Simulation summary

With r²SCAN, we obtain for Hf3Ta3C5 in Cm an E_f of -0.92 eV atom⁻¹.
Calculations on CaB3N4H in P21/c with r²SCAN yield an E_f of -1.20 eV atom⁻¹.
With HSE06+D3, we obtain for Cs6Sb2Se7 in P21 an E_f of -1.06 eV atom⁻¹.
With r²SCAN, we obtain for Zr2Ti3N6 in C2/m an E_f of -1.79 eV atom⁻¹.
With r²SCAN, we obtain for V4MoC4 in P21/c an E_f of -0.54 eV atom⁻¹.
Calculations on SrCaO2 in I-42d with r²SCAN yield an E_f of -2.87 eV atom⁻¹.
With HSE06, we obtain for Mg2ZnTe3O12 in P-31m an E_f of -1.40 eV atom⁻¹.
With r2SCAN+rVV10, we obtain for Pd3BiSbTe2 in P3m1 an E_f of -0.34 eV atom⁻¹.
With r2SCAN+rVV10, we obtain for NaLi2Ti2Ga3 in P4/nmm (ISPIN = 1) an E_f of -0.34 eV atom⁻¹.
With r²SCAN, we obtain for CdB2O4 in P63 an E_f of -2.25 eV atom⁻¹.
Calculations on BaHgS2 in I4/mcm with r2SCAN+rVV10 yield an E_f of -1.38 eV atom⁻¹.
Calculations on Na3Ti8B18 in R-3m with r2SCAN+rVV10 yield an E_f of -0.90 eV atom⁻¹.
Calculations on Mg4HfPd4Al in Cmmm with r²SCAN yield an E_f of -0.65 eV atom⁻¹.
With r²SCAN, we obtain for Ta3VP4 in P63/mmc (ISPIN = 1) an E_f of -0.96 eV atom⁻¹.
Calculations on SO3 in P212121 with r²SCAN yield an E_f of -1.12 eV atom⁻¹. Measurements on SO3 (α) find a formation enthalpy of -462.4 kJ/mol (298 K).
With r²SCAN, we obtain for PrGaO3 in Pnma an E_f of -2.90 eV atom⁻¹.
With r2SCAN+rVV10, we obtain for Y5Th2Sc2 in Cmcm an E_f of 0.08 eV atom⁻¹.
With r2SCAN+rVV10, we obtain for Th3O4Te2 in I4/mmm an E_f of -3.36 eV atom⁻¹.
With r²SCAN, we obtain for KNa4Pt7Cu3 in C2/m an E_f of -0.29 eV atom⁻¹.
With r2SCAN+rVV10, we obtain for Ba3SrC6 in Pm an E_f of -0.15 eV atom⁻¹.
Calculations on Mg26O25 in R-3 with r²SCAN yield an E_f of -2.89 eV atom⁻¹.
With r²SCAN, we obtain for Li2WO4 in I41/amd an E_f of -2.42 eV atom⁻¹. Measurements on Li2WO4 (trigonal, R-3) find a formation enthalpy of -1604 kJ/mol.
Calculations on ScBO3 in Pnma with r²SCAN yield an E_f of -3.25 eV atom⁻¹.
Calculations on MnPd in P4/mmm (ISPIN = 1) with r²SCAN yield an E_f of 0.62 eV atom⁻¹.
Calculations on Ca7Bi4Al4O7 in C2/c with r²SCAN yield an E_f of -2.25 eV atom⁻¹.
With HSE06, we obtain for InMoF6 in R-3 an E_f of -2.60 eV atom⁻¹.
With r²SCAN, we obtain for Lu5Si5O17 in P1 an E_f of -3.42 eV atom⁻¹.
Calculations on Li2MgCl4 in P4122 with r2SCAN+rVV10 yield an E_f of -2.17 eV atom⁻¹.
With r²SCAN, we obtain for Ba3Mg2Sn3 in Cmcm an E_f of -0.72 eV atom⁻¹.
With HSE06, we obtain for Cd2ZnSe3 in Cmc21 an E_f of -0.79 eV atom⁻¹.
Calculations on BaLaPd4Ge2Si2 in P4/mmm with r²SCAN yield an E_f of -0.81 eV atom⁻¹.
With r²SCAN, we obtain for KBa3Cu8S8 in Pm an E_f of -1.01 eV atom⁻¹.